{"formula": "TiIn2", "sg": "P4/mmm", "xc": "r2SCAN", "interband ε2 averaged over 800–2500 nm": 22}
{"formula": "Zr5NbRu6", "sg": "Immm", "xc": "r2SCAN", "maximum ρλ over the transport axes [×10⁻¹⁶ Ω m²]": 17.4}
{"formula": "Y4ZnGa3", "sg": "Pmm2", "xc": "r2SCAN", "Y 4d electron count per atom (filled states)": 2.0, "EF-referenced center of mass of the occupied Y 4d partial DOS [eV]": -1.47, "Zn 3d electron count per atom (filled states)": 9.9, "EF-referenced center of mass of the occupied Zn 3d partial DOS [eV]": -7.06, "Ga 4s electron count per atom (filled states)": 1.1, "EF-referenced center of mass of the occupied Ga 4s partial DOS [eV]": -6.17}
{"formula": "MoPd2Cu", "sg": "P4/mmm", "xc": "r2SCAN", "dip position in the reflection spectrum [nm]": 700, "R_min at the reflectivity dip [%]": 59}